First-principles data

Crystal & Case & Method & Remark & Result \\
\hline
a free-standing (011) film of 8 cation layers cut from polar orthorhombic (Pca21) HfO2 & polar axis c, with 1 HF taken up on each face per 37 Å² cell & r²SCAN+rVV10 & the same calculation in HSE06 missed its lab check; it may have no barrier to the lower form; sensitive to the arrangement of H; only metastable; the k-mesh can miss a band edge & ionisation potential from the bulk valence band maximum at the positively polarised face 6.99 eV; bulk-based ionization potential (IP) of the negative polar face 9.26 eV \\
slab model of the orthorhombic Pca21 ZrO₂ (001) surface (free-standing, 6 cation layers) & 1 HCl added per 27 Å² cell on each of the two surfaces, polar c axis, (+) and (−) faces those of the as-cut slab & r²SCAN+rVV10 & not checked against measurements; the film left that phase as it relaxed, and what it became depends on the search; sensitive to the arrangement of H; the k-mesh can miss a band edge & ionization potential E_vac − E_VBM at the positively polarized surface 7.25 eV; ionisation energy at the polarisation's negative face 7.51 eV; electron affinity of the positive polar surface 3.29 eV; EA (negative polar face) 3.55 eV; theoretical band gap (counting any surface states) 3.96 eV \\